Calculated properties

NaTl2CeBr6 [P21/c] by r²SCAN+U -> site-projected magnetic moment of Ce 1.01 μ_B